{"formula": "tetragonal intermetallic La8Hf15CoIr16", "sg": "No. 115", "xc": "r²SCAN", "net spin moment [μ_B/atom]": 0.0}
{"formula": "tetragonal Cd3BeS4 (cadmium beryllium sulfide)", "sg": "No. 121", "xc": "r²SCAN+rVV10", "net spin moment [μ_B/atom]": 0.0}
{"formula": "monoclinic Y5Mo2O12 (yttrium molybdenum oxide)", "sg": "No. 12", "xc": "r²SCAN", "remark": "the magnetic order is undecided", "net spin moment [μ_B/atom]": 0.1}
{"formula": "orthorhombic HgCdTeS", "sg": "No. 33", "xc": "r²SCAN+rVV10", "net spin moment [μ_B/atom]": 0.0}
{"formula": "BaMn2Fe4O11", "sg": "Cc", "xc": "r²SCAN+U", "net spin moment [μ_B/atom]": 0.3}
{"formula": "orthorhombic CaFe2O(AsO4)2", "sg": "No. 62", "xc": "r²SCAN+U", "net spin moment [μ_B/atom]": 0.0}
{"formula": "cubic PbGe3Te4", "sg": "No. 221", "xc": "r²SCAN+rVV10", "net spin moment [μ_B/atom]": 0.0}
{"formula": "orthorhombic CaAu2P4 (calcium gold phosphide)", "sg": "No. 70", "xc": "r²SCAN", "net spin moment [μ_B/atom]": 0.0}
{"formula": "triclinic V2Si2O7", "sg": "No. 2", "xc": "r²SCAN+U", "net spin moment [μ_B/atom]": 0.0}
{"formula": "perovskite CaNbO3", "xc": "r²SCAN+rVV10", "net spin moment [μ_B/atom]": 0.0}
{"formula": "MoPd2", "sg": "Immm", "xc": "r²SCAN", "net spin moment [μ_B/atom]": 0.0}
{"formula": "triclinic SrMg8Zn3Te12 (strontium magnesium zinc telluride)", "sg": "No. 1", "xc": "r²SCAN+rVV10", "net spin moment [μ_B/atom]": 0.0}
{"formula": "orthorhombic ErAsTe", "sg": "No. 62", "xc": "r²SCAN+rVV10", "remark": "4f moments left out", "net spin moment [μ_B/atom]": 0.0}
{"formula": "RhI3", "sg": "C2/m", "xc": "r²SCAN+D4", "net spin moment [μ_B/atom]": 0.0}
{"formula": "rhombohedral intermetallic Ca2Pd3Cu", "sg": "No. 166", "xc": "r²SCAN", "net spin moment [μ_B/atom]": 0.0}
{"formula": "monoclinic Ca2ScSbO6", "sg": "No. 14", "xc": "r²SCAN+rVV10", "net spin moment [μ_B/atom]": 0.0}